Simulation summary

GGA-PBEsol gives Na2LiInBr2Cl4 (space group P1, No. 1) a formation energy of -1.53 eV/atom.
HISS gives ScZnIn2 (space group P4/mmm, No. 123) a density of states within about 0.2 eV of the Fermi level of 0.245 states/eV per atom and a mean Fermi velocity of 10.08 10⁵ m/s.
HSE12 gives Sc3GeSe2 (space group Immm, No. 71) (+3% strain applied along the [100] axis) a theoretical band gap of 0.00 eV.
MACE-MPA-0 (machine-learned potential) predicts that LuZr3N4 (space group Pm-3m, No. 221) (remark: without LO-TO splitting) has a highest zone-center phonon of 450 cm-1.
r²SCAN gives LaAl3 (space group R-3m) a density of 4.099 g/cm³, a mean distance to the nearest neighbour of 2.849 Å, a lattice constant a of 6.633 Å, a lattice constant c of 21.03 Å and a mean distance from the La site to its 12 nearest neighbours of 3.266 Å. In the lab, LaAl3 (P63/mmc) shows a density of 4.12 g/cm³ (X-ray density).
GGA-PBEsol predicts that CsK2Cl3 (space group P-3m1) has a formation energy of -1.98 eV/atom.
MACE-MPA-0 (machine-learned potential) gives TaCu (space group Cmcm, No. 63) a lowest optical phonon at the zone centre (negative if imaginary) of 65.28 cm⁻¹.
vdW-DF2 predicts that NaSbO2 (space group C2/c) has a theoretical smallest direct gap of 1.485 eV.
GGA-PBEsol gives Rh2CdGa3 (space group Fmmm, No. 69) a density of states within about 0.2 eV of the Fermi level of 0.461 states/eV per atom, a shear modulus (Hill average) of 52.20 GPa, a Young's modulus (Hill average) of 137.5 GPa, a Poisson's ratio (Hill average) of 0.317, a longitudinal speed of sound in a polycrystal of 4.851 km/s and a transverse speed of sound in a polycrystal of 2.510 km/s.
MACE-MPA-0 (machine-learned potential) predicts that Sc3CuO6 (space group P-1, No. 2) (+3% isotropic strain within the (010) plane) has an energy relative to the unstrained cell of 18.81 meV/atom and a mean in-plane stress, positive in tension of 8.591 GPa.
r²SCAN predicts that BaYAu2 (space group P4/mmm, No. 123) (keeping the BaCaAu2 lattice) (remark: doubtful) has a density of states within about 0.2 eV of the Fermi level of 0.716 states/eV per atom and a mean Fermi velocity of 5.041 10⁵ m/s.
HSE06+D3(BJ) predicts that NbPt2S2Se4 (space group P3m1, No. 156) has a theoretical band gap of 0.00 eV.